C DB backed by three Si atoms near the interface of SiO2 with the polar faces of 4H-SiC, interface model 4, distance from interface 2 0.9 Å, within 4H-SiC, (000-1) C-face in contact with SiO2 / HISS (remark: one site in one model; one charge is only metastable; the same calculation in HSE06 failed its lab check) / transition level above valence band of 4H-SiC (+1/0) -0.18 eV